When Ca4SeS2Te [Pmmm] is calculated with r2SCAN, the hole effective mass m_h* harmonically averaged over directions is 0.432 mₑ.